adsorbed BC on Si-terminated C54-TiSi2(111)
functional: optB88-vdW//rev-vdW-DF2
remark: the same calculation in rev-vdW-DF2 missed its lab check
formation energy E_f with respect to gaseous BH3, CH4 and H2: 0.52 eV

Ir (Fm-3m, no. 225), one carbon atom captured by a single vacancy, carbon uptake from CH4 with H2 evolution, at a site bordered by 5 Ir, counting the cost of creating the vacancy
functional: PBEsol on rescaled r2SCAN geometries
remark: not checked against measurements
energy of solution ΔE_sol (ZPE not included): 4.70 eV
ZPE-corrected solution energy (ZPE from r2SCAN): 4.16 eV

the aqueous equilibrium [TeO(OH)5]⁻ + C2H5NO2 ⇌ [TeO(C2H4NO2)(OH)4]⁻ + H2O, ligand, in any protonation state: glycinate
functional: PBE0-D3(BJ)/SMD//B3LYP-D4 with no outer waters
remark: not checked against measurements, and ωB97M-V/SMD's mean absolute error on binding constants is 8.1 log units
logarithm of the equilibrium constant (log_10 K) at 25 °C: -2.2

a parallel bilayer of SnSe2 on ZrSe2 in AbC AbC stacking, sites lettered from the bottom, anions in capitals, strained to a common lattice
functional: rev-vdW-DF2 with spin-orbit coupling
remark: not checked against measurements
vacuum-aligned VBM at Γ (upper-side vacuum): -5.725 eV
proportion of the valence-band-edge state localised in layer 1 from the bottom: 96 %
proportion of the valence-band-edge state localised in layer 2 from the bottom: 4 %
EC(M) − E_vac,top: -5.499 eV
CBM weight on layer 1 from the bottom: 58 %
CBM weight on layer 2 from the bottom: 42 %

surface reaction CH3NH2(a) → CH2NH2(a) + H(a) on the N termination of ε-TaN(10-11)
functional: optB88-vdW//rev-vdW-DF2
remark: the same calculation in rev-vdW-DF2 missed its lab check
activation energy from the adsorbed reactant: 1.00 eV
energy of the activated complex relative to the reactant in the gas phase: -0.93 eV

isolated system of one neutral boron atom and one neutral platinum atom, lowest-energy spin-unrestricted solution found
functional: scalar-relativistic r2SCAN
⟨S²⟩ at 0.5 Å: 0.76
⟨S²⟩ at 0.6 Å: 0.76
⟨S²⟩ at 0.7 Å: 0.76
⟨S²⟩ at 0.8 Å: 0.75
⟨S²⟩ at 0.9 Å: 0.76
⟨S²⟩ at 1 Å: 0.76

SiMe4 adsorbed on bare Ru(0001), undissociated, 0.99 molecules/nm²
functional: r2SCAN+rVV10
surface deformation energy: 0.05 eV
adsorbate distortion energy: 0.10 eV
interaction energy between the distorted adsorbate and distorted surface: -0.77 eV
nonlocal dispersion contribution to the adsorption energy: -0.48 eV

amorphous InGaZnO4, Ga atom (neighbours O at 1.91, 1.95, 2.06 and 2.06 Å; H at 1.57 Å; nearest metal Ga at 2.94 Å; 1.57 Å from the defect) at an O vacancy holding one H (charge +1; as H on metal; the missing O was bonded to 2 Ga and 1 Zn; nearest metals Ga at 1.9 Å, Zn at 2.4 Å, Ga at 2.9 Å, Ga at 3.0 Å and In at 3.5 Å)
functional: r2SCAN meta-GGA
remark: such values missed their lab check; a learned potential made the glass
⁷¹Ga C_Q: -21.5 MHz
EFG tensor asymmetry: 0.64